DFT results

Calculations on VRh (Cmmm) with HISS yield a calculated bandgap energy of 0.00 eV. With DFT (LDA), we obtain for As4Ca4CdZn (Cm) a calculated bandgap energy of 0.81 eV. With PBE0, we obtain for stannite Cu2GeHgTe4 a calculated bandgap energy of 1.01 eV. Calculations on AgAlB4 (P6/mmm) with DFT-HSE06 yield a calculated bandgap energy of 0.00 eV. Calculations on Ce2FeCo3P4 (C222) with optB86b-vdW yield a calculated bandgap energy of 0.00 eV. Calculations on In2Al3As2Sb3 (R3m) (-3% biaxial strain in the (0001) plane) with DFT-HSE06 yield a calculated bandgap energy of 1.03 eV. With DFT-HSE06, we obtain for GeMgO6Sc2 (R-3) a calculated bandgap energy of 6.64 eV. With mBJ, we obtain for AlO4Ta (Cmmm) (lattice parameters set to GaTaO4 values) a calculated bandgap energy of 3.35 eV.